HgSb2S2Cl2 [No. 12] was studied in GGA-PBEsol, where its transverse speed of sound in a polycrystal equals 1.268 km/s and its elastic Debye temperature equals 141.5 K.
ordered TiPtGe0.25Si0.75 [No. 121] was studied in r²SCAN (remark: without LO-TO splitting), where its highest zone-center phonon frequency equals 370 cm-1.
BeGa2SiN4 [No. 121] was studied in GGA-PBEsol (remark: doubtful), where its mean electron effective mass equals 0.40 m_e.
Within DD-r2SCANH, ordered Cs0.5Rb0.5MgP [No. 99] is found to have a theoretical band gap of 2.79 eV.
Within GGA-PBEsol, aluminium orthovanadate [No. 13] is found to have a formation energy of -2.67 eV/atom.
HfScAg8 [P4/m] was studied in r²SCAN (remark: without LO-TO splitting), where its highest zone-center phonon frequency equals 214 cm-1.
gallium monosulfide [No. 58] was studied in LDA (VWN), where its theoretical smallest direct gap equals 1.929 eV. In the lab, GaS (hexagonal layered, P63/mmc) shows a smallest direct gap of 3.1 eV.
Li3H3ICl2Br3 [No. 8] was studied in r²SCAN, where its highest zone-centre vibration of the computed cell equals 2614 cm⁻¹ and its energy of mixing from LiHClBr and LiHIBr in the Cm structure equals 4.189 meV/atom.
Within HSE, WNbMoAl [P4mm] (on the lattice of TiNbMoAl) is found to have a density of states within about 0.2 eV of the Fermi level of 0.642 states/eV per atom and a mean Fermi velocity of 3.281 10⁵ m/s.
Al5P4Sb [I-4] was studied in HISS, where its transverse speed of sound in a polycrystal equals 4.163 km/s and its elastic Debye temperature equals 493.1 K.
SrSbBiO6 [No. 149] (+1.5% [11-20] uniaxial strain) was studied in GGA-PBEsol, where its lowest optical phonon at the zone centre (negative if imaginary) equals 105.0 cm⁻¹, its mean electronic relative permittivity equals 4.063 and its long-wavelength refractive index (mean over directions) equals 2.016.
LiAgSe [F-43m] was studied in rSCAN, where its formation energy equals -0.74 eV/atom.
Within EAM (force field), PtAg3 [No. 221] (+2% [111] uniaxial strain) is found to have an energy relative to the unstrained cell of 3.071 meV/atom and a uniaxial stress, positive in tension of 2.994 GPa.
AlIn3Sb4 [P-43m] was studied in PET-MAD-S 1.6+D3(BJ) (machine-learned potential), where its volume equals 33.0 Å³/atom.
TaAl4 [No. 87] was studied in HISS+SOC, where its volume equals 16.0 Å³/atom.
Within r²SCAN, ordered In0.6Ga0.4As [No. 119] (in the unit cell of In3Ga2P5) is found to have a mean distance to the nearest neighbour of 2.452 Å and a mean distance from the As site to its 4 nearest neighbours of 2.481 Å.
Pb3Zn3Te4Se2 [P1] was studied in optB88-vdW, where its formation energy equals -0.27 eV/atom.
CaHe2HfF6 [No. 225] was studied in GGA-PBEsol, where its volume equals 15.4 Å³/atom.
Within r2SCAN+D3(BJ), Hf2ZrSeTe5 [No. 156] (at 6 GPa) is found to have a volume of 25.9 Å³/atom.
Within r²SCAN, L12 Pd3Sn [Pm-3m] (+2% biaxial strain in the (110) plane) is found to have an energy relative to the unstrained cell of 9.976 meV/atom and a mean in-plane stress, positive in tension of 4.873 GPa.
In3AlP3As [Amm2] was studied in HSE, where its theoretical smallest direct gap equals 1.581 eV.
Mo2Ru3Cu2Rh [No. 38] was studied in GGA-PBEsol, where its volume equals 13.4 Å³/atom.
ordered Hg0.5Zn0.5S [No. 33] (+2% biaxial strain parallel to (001), zero out-of-plane strain) was studied in DD-r2SCANH, where its theoretical smallest direct gap equals 1.868 eV.
RaMg2S2O [Immm] was studied in r²SCAN, where its volume equals 21.0 Å³/atom.